La9Ga4 (space group I4/m) | r2SCAN meta-GGA | calculated band gap 0.0 eV
VNiPd6 (space group #123) | DFT (PBEsol) | density of states within about 0.4 eV of the Fermi level 1.367 states/eV per atom
La3InO6 (space group #36), phosphorus incorporated on the oxygen sublattice (site 4 of 4), 1 out of 24 | SevenNet-0 (machine-learned potential) | substitution energy 4.9 eV
fcc Ni, beryllium substitutional, 1 out of 27 | OFR2 (remark: doubtful: it includes the strain energy of another functional's geometry) | substitution energy -0.7 eV